First-principles data

- H-terminated Ge(110) (one H per top Ge atom) with 2.2 HCl per nm² adsorbed, removal of one surface atom as GeCl2(g), surface area of 1.36 nm² per cell: rev-vdW-DF2//r²SCAN+rVV10 (remark: not checked against measurements; a rebuilt layer, which a real surface needn't reach; an upper bound) ΔE_removal at the most favorable site found, with any ligands drawn from the surface 2.77 eV
- (100) surface of Si0.5Ge0.5, reconstructed p(2×2) with buckled dimers and initially bare, after adsorbing 9.8 O per square nanometre, removal of one surface atom as Ge(g), surface area of 1.23 nm² per cell: rev-vdW-DF2//r²SCAN+rVV10 (remark: not checked against measurements; a rebuilt layer, which a real surface needn't reach; an upper bound; one random arrangement of the alloy) ΔE_removal at the most favorable site found, with any ligands drawn from the surface 6.12 eV
- initially bare Mo(211), after adsorbing 12.4 Br per nm², removal of one surface atom as MoBr3(g), 0.97 nm² cell: rev-vdW-DF2//r²SCAN+rVV10 (remark: not checked against measurements; a rebuilt layer, which a real surface needn't reach; an upper bound; r2SCAN+rVV10's magnetism here may be an artefact) ΔE_removal at the most favorable site found, with any ligands drawn from the surface 1.30 eV
- initially clean Si(111)-(2×2) adatom–rest-atom surface after adsorption of 5.2 F atoms per nm², removal of one surface atom as SiF4(g), surface area of 1.53 nm² per cell: HSE06//r²SCAN+rVV10 (remark: not checked against measurements; a rebuilt layer, which a real surface needn't reach; an upper bound) ΔE_removal at the most favorable site found, with any ligands drawn from the surface 2.27 eV
- initially bare Nb(110), after adsorbing 3.3 O per nm², removal of one surface atom as Nb(g), 0.92 nm² cell: rev-vdW-DF2//r²SCAN+rVV10 (remark: not checked against measurements; an upper bound) ΔE_removal at the most favorable site found, with any ligands drawn from the surface 8.64 eV
- clean GaAs(110) surface after uptake of 2.2 O atoms/nm², removal of one surface atom as GaO(g), surface area of 1.35 nm² per cell: rev-vdW-DF2//r²SCAN+rVV10 (remark: not checked against measurements; a rebuilt layer, which a real surface needn't reach; an upper bound) ΔE_removal at the most favorable site found, with any ligands drawn from the surface 5.78 eV
- Cu(100) surface carrying 11.8 adsorbed sulfur atoms per nm², with no termination before adsorption, removal of one surface atom as Cu(g), surface area of 1.01 nm² per cell: r²SCAN+rVV10 (remark: not checked against measurements; a rebuilt layer, which a real surface needn't reach; an upper bound) ΔE_removal at the most favorable site found, with any ligands drawn from the surface 4.44 eV
- (2×1) O/W(110) surface (1/2 ML O in 3-fold hollows) with an additional 7.1 adsorbed Cl per nm², removal of one surface atom as WO2Cl2(g), surface area of 1.13 nm² per cell: r²SCAN+rVV10 (remark: not checked against measurements; a rebuilt layer, which a real surface needn't reach; an upper bound) ΔE_removal at the most favorable site found, with any ligands drawn from the surface 4.35 eV
- initially bare cubic TaN(100), after replacing 5.2 N per nm² by 3 Cl each, removal of one surface atom as TaCl5(g), 0.77 nm² cell: RPBE//r²SCAN+rVV10 (remark: not checked against measurements; a rebuilt layer, which a real surface needn't reach; an upper bound; r2SCAN+rVV10's magnetism here may be an artefact; the slab may be too thin; the starting surface has a lower form) ΔE_removal at the most favorable site found, with any ligands drawn from the surface 3.01 eV
- initially bare Au(100), after adsorbing 3.0 S per nm², removal of one surface atom as Au(g), 1.34 nm² cell: r²SCAN+rVV10 (remark: not checked against measurements; an upper bound) ΔE_removal at the most favorable site found, with any ligands drawn from the surface 4.01 eV
- hydroxylated α-Al2O3(1-102), with 4.1 terminal OH and 4.1 bridging OH per nm², after adsorbing 6.6 HCl per nm², removal of one surface atom as H2O(g), surface area of 1.22 nm² per cell: rev-vdW-DF2//r²SCAN+rVV10 (remark: not checked against measurements; a rebuilt layer, which a real surface needn't reach; an upper bound; the starting surface has a lower form) ΔE_removal at the most favorable site found, with any ligands drawn from the surface 0.59 eV
- otherwise bare amorphous HfO2 slab carrying 7.5 adsorbed HCl per nm², removal of one surface atom as H2O(g), surface area of 1.20 nm² per cell: rev-vdW-DF2//r²SCAN+rVV10 (remark: not checked against measurements; a rebuilt layer, which a real surface needn't reach; an upper bound; one patch of a glass that a learned potential made) ΔE_removal at the most favorable site found, with any ligands drawn from the surface 1.08 eV